First-principles data

At the DFT-r2SCAN level, an O atom (bonded to 4 Zn at 1.92 to 2.04 Å) in amorphous Ga-Zn oxide (Ga:Zn = 1:1) (defect-free, quenched sample 2) (remark: such values missed their lab check; a learned potential made the glass) shows a quadrupole coupling C_Q of ¹⁷O of 3.07 MHz and a field-gradient asymmetry η of 0.18.
At the HSE06 on r²SCAN geometries level, an O atom (bonded to 1 In and 2 Ga at 1.84 to 2.13 Å) in amorphous In-Ga-Zn oxide (In:Ga:Zn = 1:2:1) (defect-free, quenched sample 2) (remark: such values missed their lab check; a learned potential made the glass) shows a quadrupole coupling C_Q of ¹⁷O of 4.57 MHz.
At the DFT-r2SCAN level, an O atom (bonded to 3 In and 1 Zn; 3.70 Å from the defect) at interstitial H (charge -1; as a hydroxyl; nearest metals Zn at 2.3 Å, Zn at 2.4 Å, Zn at 2.5 Å, In at 2.5 Å and Zn at 2.7 Å) in amorphous multicomponent oxide with In, Ga and Zn cations in a mole ratio of 2:1:3 (remark: such values missed their lab check; a learned potential made the glass; it may ionize in a larger cell; metals trap two of the electrons, and in HSE06 such forms are almost never as stable as charge +1; includes a lasting rearrangement of the glass) shows a quadrupole coupling C_Q of ¹⁷O of 1.45 MHz and a field-gradient asymmetry η of 0.56.
According to LAK on r²SCAN geometries, an O atom (bonded to 2 Ga; 3.88 Å from the defect) at interstitial H (charge -1; as a hydroxyl; nearest metals Zn at 2.5 Å, Zn at 2.7 Å, Zn at 2.8 Å, Ga at 2.9 Å and Ga at 3.0 Å) in amorphous ternary oxide containing gallium and zinc in a mole ratio of 1 to 2 (remark: such values missed their lab check; a learned potential made the glass; it may ionize in a larger cell; metals trap two of the electrons, and in HSE06 such forms are almost never as stable as charge +1) has a quadrupole coupling C_Q of ¹⁷O of -4.60 MHz.
According to HSE06 on r²SCAN geometries, an O atom (bonded to 3 Ga at 1.83 to 1.90 Å) in amorphous Ga-Zn oxide (Ga:Zn = 5:1) (defect-free, quenched sample 1) (remark: such values missed their lab check; a learned potential made the glass) has a quadrupole coupling C_Q of ¹⁷O of 6.81 MHz.
According to HSE06 on r²SCAN geometries, an O atom (bonded to 1 In, 1 Ga and 2 Zn; 3.78 Å from the defect) at interstitial H (charge +1; as a hydroxyl; nearest metals Zn at 2.4 Å, Zn at 2.5 Å, Zn at 2.7 Å, In at 3.1 Å and Ga at 3.4 Å) in low-density a-InGaZnO4 (ρ = 5.53 g/cm³) (remark: such values missed their lab check; a learned potential made the glass; includes a lasting rearrangement of the glass; the sign means little, as η is near 1) has a quadrupole coupling C_Q of ¹⁷O of -3.16 MHz.
At the r²SCAN with semicore states level, an O atom (bonded to 2 In and 1 Ga at 1.82 to 2.27 Å) in amorphous ternary oxide containing indium and gallium in a mole ratio of 1 to 1 (sample 3, generated by quenching, no defect introduced) (remark: such values missed their lab check; a learned potential made the glass) shows a quadrupole coupling C_Q of ¹⁷O of 5.95 MHz.
According to r²SCAN with semicore states, an O atom (bonded to 1 In, 1 Ga and 1 Zn at 1.82 to 2.13 Å) in amorphous multicomponent oxide with In, Ga and Zn cations in a mole ratio of 3:2:1 (sample 2, generated by quenching, no defect introduced) (remark: such values missed their lab check; a learned potential made the glass) has a quadrupole coupling C_Q of ¹⁷O of 5.22 MHz.